S8 Ti1 Zr3 in R-3m, at 4 GPa
functional: r2SCAN-L
computed direct band gap: 0.282 eV